Relaxed structures from a DFT study of these cases:
- a 2-atom Pt cluster on bare InP(110)
- a single Pt adatom on bare InP(110)
- a 3-atom Pt cluster on bare InP(110)

They can include metastable forms and reference structures, such as a clean host or a free molecule. Learned potentials proposed many of the starting structures, and made any amorphous part.

A slab (In30P30Pt3), relaxed in r2SCAN+rVV10 with the first 24 atoms held:
63
Lattice="12.4857 0 0 0 11.7716 0 0 0 27.3" pbc="T T F"
P 2.081 1.657 2.001
P 6.243 1.657 2.001
P 10.405 1.657 2.001
P 2.081 7.543 2.001
P 6.243 7.543 2.001
P 10.405 7.543 2.001
In 0 0.414 2.651
In 4.162 0.414 2.651
In 8.324 0.414 2.651
In 0 6.3 2.651
In 4.162 6.3 2.651
In 8.324 6.3 2.651
In 2.081 2.927 4.232
In 6.243 2.927 4.232
In 10.405 2.927 4.232
In 2.081 8.813 4.232
In 6.243 8.813 4.232
In 10.405 8.813 4.232
P 0 4.406 4.312
P 4.162 4.406 4.312
P 8.324 4.406 4.312
P 0 10.292 4.312
P 4.162 10.292 4.312
P 8.324 10.292 4.312
P 6.223 1.16 6.079
P 6.256 7.37 6.335
In 12.472 0.042 6.394
P 2.083 1.547 6.434
P 10.382 1.534 6.411
In 0.019 5.881 6.429
In 4.147 5.92 6.433
In 8.385 5.952 6.373
P 2.07 7.435 6.424
P 10.457 7.439 6.406
In 8.442 11.644 6.449
In 4.008 11.653 6.444
In 6.286 2.519 8.045
P 0.091 4.402 8.537
In 6.212 8.693 8.525
P 12.387 10.371 8.487
In 10.479 2.886 8.614
P 8.636 4.691 8.595
In 10.346 8.769 8.645
In 1.993 8.93 8.559
P 4.175 10.289 8.568
P 8.259 10.262 8.551
In 2.217 2.922 8.651
P 4.107 4.694 8.696
Pt 6.416 4.76 9.254
In 0.061 0.457 10.198
Pt 8.454 6.253 10.223
In 12.375 6.344 10.169
In 3.707 6.622 10.341
P 6.227 6.914 10.408
In 4.257 0.243 10.476
In 8.254 0.198 10.453
Pt 6.412 2.318 10.607
P 10.361 1.606 10.834
P 2.171 1.644 10.864
P 10.268 7.471 10.852
P 1.718 7.904 10.925
In 8.356 3.916 11.775
P 6.261 0.517 12

A slab (In30P30Pt3), relaxed in r2SCAN+rVV10 with the first 24 atoms held:
63
Lattice="12.4857 0 0 0 11.7716 0 0 0 27.3" pbc="T T F"
P 2.081 1.657 2.001
P 6.243 1.657 2.001
P 10.405 1.657 2.001
P 2.081 7.543 2.001
P 6.243 7.543 2.001
P 10.405 7.543 2.001
In 0 0.414 2.651
In 4.162 0.414 2.651
In 8.324 0.414 2.651
In 0 6.3 2.651
In 4.162 6.3 2.651
In 8.324 6.3 2.651
In 2.081 2.927 4.232
In 6.243 2.927 4.232
In 10.405 2.927 4.232
In 2.081 8.813 4.232
In 6.243 8.813 4.232
In 10.405 8.813 4.232
P 0 4.406 4.312
P 4.162 4.406 4.312
P 8.324 4.406 4.312
P 0 10.292 4.312
P 4.162 10.292 4.312
P 8.324 10.292 4.312
P 2.08 1.345 6.274
P 6.239 1.505 6.408
P 10.408 1.505 6.408
In 8.323 5.877 6.418
In 4.196 5.953 6.367
In 12.452 5.953 6.366
P 2.081 7.397 6.357
P 6.28 7.427 6.396
P 10.367 7.426 6.396
In 4.224 11.7 6.418
In 12.423 11.7 6.417
In 8.323 11.758 6.423
In 2.079 2.553 8.421
P 8.323 4.409 8.525
P 0.002 10.212 8.487
P 4.158 10.211 8.487
P 8.325 10.303 8.532
In 6.213 2.929 8.562
In 10.433 2.93 8.558
P 4.275 4.66 8.558
P 12.376 4.658 8.557
In 2.08 8.68 8.591
In 6.256 8.732 8.643
In 10.391 8.728 8.645
Pt 2.083 4.98 9.268
In 4.216 0.308 10.137
In 12.433 0.307 10.139
In 8.322 0.457 10.158
Pt 4.256 6.288 10.217
In 8.321 6.349 10.223
Pt 12.393 6.285 10.217
P 2.081 7.057 10.603
P 2.081 1.518 10.777
P 6.2 1.681 10.829
P 10.447 1.683 10.824
P 6.139 7.466 10.852
P 10.508 7.459 10.855
In 0.093 4.133 11.882
In 3.994 4.144 11.883

A slab (In30P30Pt3), relaxed in r2SCAN+rVV10 with the first 24 atoms held:
63
Lattice="12.4857 0 0 0 11.7716 0 0 0 27.3" pbc="T T F"
P 2.081 1.657 2.001
P 6.243 1.657 2.001
P 10.405 1.657 2.001
P 2.081 7.543 2.001
P 6.243 7.543 2.001
P 10.405 7.543 2.001
In 0 0.414 2.651
In 4.162 0.414 2.651
In 8.324 0.414 2.651
In 0 6.3 2.651
In 4.162 6.3 2.651
In 8.324 6.3 2.651
In 2.081 2.927 4.232
In 6.243 2.927 4.232
In 10.405 2.927 4.232
In 2.081 8.813 4.232
In 6.243 8.813 4.232
In 10.405 8.813 4.232
P 0 4.406 4.312
P 4.162 4.406 4.312
P 8.324 4.406 4.312
P 0 10.292 4.312
P 4.162 10.292 4.312
P 8.324 10.292 4.312
P 2.086 1.401 6.325
P 2.081 7.352 6.326
P 6.268 7.361 6.344
In 8.328 0.018 6.411
P 6.246 1.548 6.437
P 10.416 1.534 6.419
In 8.323 5.84 6.424
In 4.183 5.884 6.42
In 12.442 5.931 6.372
P 10.357 7.397 6.382
In 12.433 11.733 6.407
In 4.232 11.758 6.385
P 4.162 10.237 8.403
P 12.472 10.211 8.443
P 8.289 4.351 8.532
In 2.079 8.729 8.472
In 6.268 8.768 8.473
P 8.343 10.281 8.473
In 2.165 2.501 8.557
In 10.428 2.903 8.623
P 12.342 4.681 8.59
In 10.397 8.72 8.597
In 6.158 2.858 8.694
P 4.282 4.683 8.679
Pt 2.048 4.972 9.294
In 12.417 0.248 10.16
In 8.305 0.37 10.167
In 8.448 6.272 10.184
Pt 12.36 6.31 10.206
Pt 4.148 6.419 10.187
In 4.222 0.036 10.413
P 1.995 7.178 10.534
P 6.203 7.388 10.642
P 2.072 1.387 10.842
P 10.418 1.594 10.836
P 6.21 1.538 10.892
P 10.503 7.508 10.851
In 4.266 8.966 11.484
In 0.76 4.134 11.852

A slab (In30P30Pt3), relaxed in PBEsol with the first 24 atoms held:
63
Lattice="12.4857 0 0 0 11.7716 0 0 0 27.3" pbc="T T F"
P 2.081 1.657 2.001
P 6.243 1.657 2.001
P 10.405 1.657 2.001
P 2.081 7.543 2.001
P 6.243 7.543 2.001
P 10.405 7.543 2.001
In 0 0.414 2.651
In 4.162 0.414 2.651
In 8.324 0.414 2.651
In 0 6.3 2.651
In 4.162 6.3 2.651
In 8.324 6.3 2.651
In 2.081 2.927 4.232
In 6.243 2.927 4.232
In 10.405 2.927 4.232
In 2.081 8.813 4.232
In 6.243 8.813 4.232
In 10.405 8.813 4.232
P 0 4.406 4.312
P 4.162 4.406 4.312
P 8.324 4.406 4.312
P 0 10.292 4.312
P 4.162 10.292 4.312
P 8.324 10.292 4.312
P 2.089 1.391 6.31
In 12.445 5.954 6.348
P 2.085 7.36 6.323
P 6.27 7.373 6.346
In 8.326 0.019 6.406
P 6.248 1.55 6.432
P 10.416 1.528 6.406
In 4.184 5.897 6.405
In 8.32 5.851 6.414
P 10.354 7.404 6.378
In 12.435 11.734 6.403
In 4.237 11.759 6.379
P 4.158 10.231 8.392
P 12.481 10.198 8.427
In 2.17 2.501 8.534
P 8.285 4.355 8.512
In 2.082 8.702 8.49
In 6.271 8.772 8.483
P 8.349 10.287 8.47
In 10.431 2.917 8.586
P 12.346 4.697 8.557
In 10.399 8.723 8.591
In 6.151 2.869 8.676
P 4.267 4.692 8.657
Pt 2.039 4.969 9.287
In 12.434 0.259 10.109
In 8.317 0.407 10.13
In 8.428 6.295 10.146
Pt 12.344 6.294 10.207
Pt 4.146 6.416 10.164
In 4.23 0.068 10.36
P 1.983 7.134 10.542
P 6.182 7.389 10.648
P 2.073 1.403 10.83
P 10.45 1.622 10.808
P 10.5 7.497 10.834
P 6.218 1.555 10.877
In 4.21 8.985 11.428
In 0.439 3.917 11.688

A slab (In30P30Pt3), relaxed in rev-vdW-DF2 with the first 24 atoms held:
63
Lattice="12.4857 0 0 0 11.7716 0 0 0 27.3" pbc="T T F"
P 2.081 1.657 2.001
P 6.243 1.657 2.001
P 10.405 1.657 2.001
P 2.081 7.543 2.001
P 6.243 7.543 2.001
P 10.405 7.543 2.001
In 0 0.414 2.651
In 4.162 0.414 2.651
In 8.324 0.414 2.651
In 0 6.3 2.651
In 4.162 6.3 2.651
In 8.324 6.3 2.651
In 2.081 2.927 4.232
In 6.243 2.927 4.232
In 10.405 2.927 4.232
In 2.081 8.813 4.232
In 6.243 8.813 4.232
In 10.405 8.813 4.232
P 0 4.406 4.312
P 4.162 4.406 4.312
P 8.324 4.406 4.312
P 0 10.292 4.312
P 4.162 10.292 4.312
P 8.324 10.292 4.312
P 2.084 1.395 6.343
In 8.322 0.01 6.441
P 10.415 1.531 6.438
In 4.187 5.886 6.444
In 12.453 5.925 6.404
P 2.087 7.37 6.364
P 6.271 7.386 6.386
P 10.363 7.407 6.413
In 4.233 11.74 6.426
In 12.431 11.716 6.439
P 6.243 1.556 6.468
In 8.324 5.844 6.45
P 4.16 10.239 8.489
P 12.478 10.198 8.496
P 8.348 10.291 8.533
In 2.104 2.502 8.589
P 8.298 4.353 8.572
P 12.347 4.67 8.639
In 2.085 8.687 8.575
In 6.272 8.754 8.571
In 6.159 2.861 8.747
In 10.432 2.875 8.668
P 4.284 4.701 8.728
In 10.395 8.701 8.667
Pt 2.053 4.974 9.374
In 12.423 0.227 10.245
In 8.308 0.372 10.265
In 8.449 6.253 10.289
Pt 12.333 6.292 10.304
Pt 4.175 6.405 10.284
In 4.221 0.132 10.433
P 1.994 7.135 10.662
P 6.205 7.403 10.771
P 2.054 1.439 10.935
P 10.435 1.62 10.943
P 6.224 1.594 11.007
P 10.504 7.532 10.97
In 4.214 8.989 11.68
In 0.462 4.077 11.987
